Computed values

GGA-PBEsol run on Ba2Mg2ScBi4(001) surface (C2/m), film thickness 14.4 Å finished: workfunction = 2.41 eV